DFT results

tetragonal K<sub>2</sub>CaF<sub>4</sub> (I4/mmm) by HSE06 => calculated least direct gap 8.07 eV
hexagonal magnesium oxide (MgO) (P6<sub>3</sub>/mmc), (21-30) face by r2SCAN => adsorption energy of whole H2 in r2SCAN -0.17 eV
Zn8Al8BiAs7S8 (Cm) by r²SCANh => formation energy -0.8 eV per atom
tetragonal LiCo<sub>2</sub>Ni<sub>2</sub> (I4/mmm) by r2SCAN (remark: the magnetic order is undecided) => largest atomic moment 1.97 μB, magnetisation 1.00 T, size of the spin polarisation at Fermi level 68 %, lead of parallel spins over the best other order 1 meV per magnetic atom
hexagonal MgTiO<sub>2</sub> (P-6m2) by RPA on RPBE's orbitals, for r²SCAN's lowest face => surface energy by the RPA 1.75 J/m²
orthorhombic TiAg<sub>2</sub>Al<sub>5</sub> (Pmma) by r2SCAN => shear modulus 51 GPa, Young's modulus 132 GPa
orthorhombic BeNiAl<sub>3</sub>BO<sub>8</sub> (Pmc2<sub>1</sub>) by r²SCAN+U => density 4.08 g/cm³, energy above competing phases 20 meV/atom
tetragonal HfZr<sub>2</sub>Ni<sub>2</sub> (100) (P4/mbm), no spin by r2SCAN => surface energy 2.0 J/m²